DFT results

At the RPBE with the computational hydrogen electrode level, Rh3Ru/Ir(111) under +2% strain shows an overpotential of oxygen reduction of 1.43 V.
According to RPBE with the computational hydrogen electrode, Pt/Rh(111) under +2% strain has an overpotential of oxygen reduction of 0.423 V.